{"compound": "Nb2TiVS6O2", "space_group": "C2/m", "method": "r2SCAN", "remark": "doubtful: the cell and its end members may not have kept one structure", "excess enthalpy over a mechanical mixture of Cmmm Nb2TiVO8 and Cmmm Nb2TiVS8 [meV per atom]": 61.5}